Calculated properties

crystal & space group & method & volumetric mass density [g/cm3] & cohesion energy [eV per atom] & DOS at the Fermi level [per eV per atom] \\
\hline
orthorhombic Na$_{3}$OsN$_{3}$ & Cmc2$_{1}$, #36 & r2SCAN & 4.81 & 3.76 & 0.067 \\